## trigonal YOF, Ag_Y defect
r2SCAN results
remark: this charge state isn't settled
net atomic charge of Ag from Bader analysis, defect charge state +3: 1.25 e
net atomic charge of Ag from Bader analysis, defect charge state 0: 1.22 e

## MgZnO2 (space group Pmc21), interstitial Ag, an ordered alloy
r2SCAN results
net atomic charge of Ag from Bader analysis, defect charge state +2: 0.77 e
net atomic charge of Ag from Bader analysis, defect charge state +1: 0.45 e

## orthorhombic Sb2Se3 (space group Pnma), Ag_Sb defect, 4c Wyckoff site, 6 Se neighbors, mean distance 2.95 Å
r2SCAN+rVV10 results
net atomic charge of Ag from Bader analysis, defect charge state +1: 0.44 e
net atomic charge of Ag from Bader analysis, defect charge state 0: 0.37 e
net atomic charge of Ag from Bader analysis, defect charge state -1: 0.39 e
net atomic charge of Ag from Bader analysis, defect charge state -2: 0.33 e

## MgZn3Se4 (space group P-43m), Ag on Zn's site, an ordered alloy
r2SCAN results
net atomic charge of Ag from Bader analysis, defect charge state -1: 0.29 e